First-principles data

formula & symmetry & case & theory & remark & result \\
\hline
tetragonal HfZrTi$_2$N$_4$ & P4/mmm & Ti-site Mo, 1/8 substitution & r2SCAN & - & DOS within ~0.4 eV of E$_F$ 0.446 states/eV per atom \\
triclinic Mg$_2$In$_4$Ga & P1 & In-site Zn (site 8 of 8), 1/16 substitution & LDA & - & DOS within ~0.4 eV of E$_F$ 0.407 states/eV per atom \\
tetragonal LaRhPtAl$_2$ & P4/nmm & neutral vacant La site, 30-atom simulation cell & r2SCAN & - & DOS within ~0.4 eV of E$_F$ 0.496 states/eV per atom \\
monoclinic V$_2$Se$_3$ & P2$_1$/m & Se-site P (3-fold site), 1/18 substitution & HSE06 & doubtful: the cell isn't fully relaxed & DOS within ~0.4 eV of E$_F$ 0.331 states/eV per atom \\
ZrCu2Zn & Fm-3m & neutral Zr-on-Zn antisite, 32-atom cell & PBEsol & - & DOS within ~0.4 eV of E$_F$ 0.506 states/eV per atom \\
SnSe & I4/mmm & Br substituting for Se, 1 in 18 & PBEsol & - & DOS within ~0.4 eV of E$_F$ 0.189 states/eV per atom \\
rhombohedral Ga$_2$NAs & R3m & - & PBEsol & doubtful & DOS within ~0.4 eV of E$_F$ 0.140 states/eV per atom \\
tetragonal MgSc$_5$Pt$_4$ & P4/mmm & neutral vacant Mg site, 40-atom simulation cell & vdW-DF2 & - & DOS within ~0.4 eV of E$_F$ 0.777 states/eV per atom \\
rhombohedral Sc$_2$Ru$_3$Ni & R$\bar{3}$m & Sc-site Hf, 1/8 substitution & r2SCAN & - & DOS within ~0.4 eV of E$_F$ 0.809 states/eV per atom \\
trigonal Hf$_2$NbSe$_2$Te$_4$ & P3m1 & neutral vacant Se site (site 1 of 2), 36-atom simulation cell & HSE06+D3(BJ) & - & DOS within ~0.4 eV of E$_F$ 0.356 states/eV per atom \\
Mg4Rh8AlSi3 & Pm-3m & - & HSE06 & - & DOS within ~0.4 eV of E$_F$ 0.142 states/eV per atom; mixing energy relative to MgRh$_2$Si and MgRh$_2$Al in the Fm$\bar{3}$m structure -32.34 meV per atom \\
Nb4AsP3 & Cm & C substituting for As (site 1 of 2), 1 in 4 & HSE06 & doubtful: the average over energy may be far from the value at the Fermi level itself, and can even change the other way & DOS within ~0.4 eV of E$_F$ 0.209 states/eV per atom \\